Within scalar-relativistic Hartree-Fock, a single gas-phase pair of neutral Ag and Ba atoms (lowest electronic state found, relative to the separate atoms) (remark: not checked against measurements) is found to have an interaction energy (0.35 Å apart) of 9502.7 eV, an interaction energy (0.4 Å apart) of 6629.8 eV, an interaction energy (0.45 Å apart) of 4797.5 eV, an interaction energy (0.5 Å apart) of 3546.9 eV, an interaction energy (0.6 Å apart) of 1995.8 eV and an interaction energy (0.7 Å apart) of 1168.6 eV.

Within HSE06, the H<sub>i</sub>–Sn<sub>Ga</sub> pair in IGZO in P2/m (with its cations ordered, net spin 1 μB at charge +1 and 0 μB at charge 0, in a metastable form at charge +1) (remark: one charge is never the lowest (negative U); the pair isn't bound at some charges; one vibration describes it poorly; such barriers missed their lab check, and real ones can be far lower) is found to have a classical capture barrier from the configuration-coordinate curves (electron capture at charge +1) of 0.00 eV, a Marcus capture barrier (electron capture at charge +1) of 0.03 eV, a classical capture barrier from the configuration-coordinate curves (hole capture at charge 0) of 0.01 eV and a Marcus capture barrier (hole capture at charge 0) of 0.00 eV.